Simulation summary

LuNiRu (011) (Imma, orthorhombic) / the study of a molecule's splitting in DFT (r²SCAN, on a path from the gas that only a learned potential relaxed) (remark: on (011)) / barrier to splitting gaseous H2S in r2SCAN 0.00 eV
Hf12Sn3TcO32 (C2) / r²SCAN (remark: the magnetic order is undecided) / largest atomic moment 1.77 μB / magnetisation 0.06 T / lead of parallel spins over the best other order 0.0 meV per magnetic atom
PrRhSi2 (001) (Cmcm, orthorhombic) / r²SCAN / surface energy 1.3 J/m2
Ta5AuS (F-43m, cubic), helium interstitial (He_i) / r²SCAN / binding energy of one added He atom -1.03 eV / volume that one added He atom takes up 3.4 Å³ / change of the cell's net moment with one He atom added 0.00 μB
Y2In (P63/mmc, hexagonal) / GGA-PBEsol (remark: the magnetic order is undecided) / net moment 0.1 μB/atom
Sc4SbTe3 (R-3m, rhombohedral) / r²SCAN+rVV10 / volume 25 Å³/atom
In15RhGe16Te48 (P312) / r²SCAN+rVV10 / bulk modulus 27 GPa
Ba24RhSn7O40 (I-4, tetragonal) / r²SCANh / volume 19 Å³/atom
TmNi3Zn9 (C2/m, monoclinic) / r²SCAN (remark: 4f moments left out) / net moment 0.0 μB/atom
FePd2Au (P4/mmm, tetragonal) / r²SCAN / largest atomic moment 3.57 μB / magnetisation 0.00 T / size of the spin polarisation at Fermi level 0.00 % / lead of parallel spins over the best other order -74 meV per magnetic atom
SrInBi2 (P4/nmm, tetragonal) / r²SCAN+rVV10 / density 8.11 g/cm³ / energy above competing phases 86 meV/atom / cohesive energy 2.91 eV/atom / states at Fermi level 0.39 per eV per atom
NiAs-type PtSn (P63/mmc, hexagonal) / GGA-PBEsol / mean surface energy of the equilibrium shape 1.229 J/m² / share of the equilibrium shape on its main form of face 43 % / flatness of the equilibrium shape 1 / elongation of the equilibrium shape 1.27 / sphericity of the equilibrium shape 0.95 / formation energy of a 5 nm particle -0.392 eV per atom
AgZn2BO4 (I-4), (103) surface / r²SCAN (remark: may be polar) / surface energy 0.9 J/m2
double perovskite Ca2FeMoO6 / r²SCAN+U / energy of formation -2.6 eV/atom
La2Cu2Ag (Cmmm, orthorhombic), neutral copper vacancy defect (v_Cu), in the copper-rich limit / LDA / defect formation energy 0.7 eV
CaSiO3 (P21/c, monoclinic) / DD-r²SCANH / excess of the least direct gap over the band gap by DD-r2SCANH 0.02 eV